| Compound | Symmetry | Functional | Result |
|---|---|---|---|
| InTl₂Cs₃Cl₆ | C2/m, No. 12 | r2SCAN + SOC | valence-band spin splitting 0.00 meV; coefficient α of the SOC-induced valence-band spin splitting 0.00 eV Å; conduction-band spin splitting 0.00 meV; CB spin-splitting coefficient α 0.00 eV Å |
| TlSrSbI6 | P312 | r2SCAN+rVV10 | thallium electric field gradient (Vzz) 0.62 ×10²¹ V/m²; asymmetry parameter of the electric field gradient at Tl 0.00; strontium electric field gradient (Vzz) 1.10 ×10²¹ V/m²; asymmetry parameter of the electric field gradient at Sr 0.00; modulus of the strontium nuclear quadrupole coupling e²Qq/h 8.08 MHz; frequency of the uppermost Sr NQR line 1.35 MHz |